Simulation summary

vdW-DF2 predicts that NbW3S7Se (Cm) (-2% uniaxial strain along [100]) has a DOS within ~0.4 eV of E$_F$ of 0.234 states/eV per atom.

GGA-PBE gives B1 In1 N2 (P3m1) a harmonic mean of the directional hole effective masses of 0.386 mₑ.